Simulation summary

K3NaO2 in P4/nmm by HSE06 => computed band gap 3.2 eV
Li6Ge2O7 in #15 by HSE06 => computed band gap 3.8 eV
LuBi2O4Br in #123 by DD-r2SCANH with spin-orbit coupling => computed band gap 2.6 eV
brucite Mg(OH)2 in P-3m1 by GW (G0W0@r2SCAN) => computed band gap 8.4 eV
Cs2CdZnCl6 in #225 by HSE06 => computed band gap 3.1 eV
MgZnPo2 in #122 by r2SCANh => computed band gap 1.4 eV
Na3Mn3BiP2 in #129 by r2SCAN+rVV10 => computed band gap 0.4 eV
As2O3 in #150 by HSE06+D3 => computed band gap 3.9 eV [experiment: As2O3 (monoclinic, P21/c): band gap = 4.0 eV]